| formula | symmetry | system | functional | result |
|---|---|---|---|---|
| ZrVN2 | P-6m2 | - | PET-OMAD-S (machine-learned potential) | lowest Γ-point phonon frequency excluding acoustic modes (imaginary reported as negative) 199.2 1/cm |
| TlAgI2 | P4/mmm | - | DFT (PBEsol) | lowest Γ-point phonon frequency excluding acoustic modes (imaginary reported as negative) -40.82 1/cm |
| PbGe2Se3 | Immm | - | MACE-MPA-0 (machine-learned potential) | lowest Γ-point phonon frequency excluding acoustic modes (imaginary reported as negative) -90.45 1/cm |
| Cs2MoCl3Br3 | R3m | - | PET-OMat-S (machine-learned potential) | lowest Γ-point phonon frequency excluding acoustic modes (imaginary reported as negative) 28.86 1/cm |
| Sr4As2O | I4/mmm | +1.5% strain applied along the [110] axis | DFT (PBEsol) | lowest Γ-point phonon frequency excluding acoustic modes (imaginary reported as negative) 45.11 1/cm |
| In4PO4Cl | C2/m | - | SevenNet-l3i5 (machine-learned potential) | lowest Γ-point phonon frequency excluding acoustic modes (imaginary reported as negative) -58.24 1/cm |
| B4N3P | Cm | biaxially strained by +1.5% in the (001) plane | DFT (PBEsol) | lowest Γ-point phonon frequency excluding acoustic modes (imaginary reported as negative) 291.0 1/cm; ⟨ε∞⟩ 6.709; directionally averaged long-wavelength refractive index 2.590 |
| AgSbS2 | Pmmm | - | PET-OMat-S (machine-learned potential) | lowest Γ-point phonon frequency excluding acoustic modes (imaginary reported as negative) 28.16 1/cm |
| InTaSe4 | Cmmm | - | MACE-MPA-0 (machine-learned potential) | lowest Γ-point phonon frequency excluding acoustic modes (imaginary reported as negative) -27.63 1/cm |
| TiPtSe4 | P-3m1 | - | GFN1-xTB (tight binding) | lowest Γ-point phonon frequency excluding acoustic modes (imaginary reported as negative) -78.71 1/cm |
| Ti2IrPtSi4 | Pm | - | PET-OMat-S (machine-learned potential) | lowest Γ-point phonon frequency excluding acoustic modes (imaginary reported as negative) 59.03 1/cm |
| ordered Hg0.25Zn0.75S | P-4m2 | biaxially strained by +1.2% in the (001) plane | CHGNet 0.3.0 (machine-learned potential) | lowest Γ-point phonon frequency excluding acoustic modes (imaginary reported as negative) 37.51 1/cm |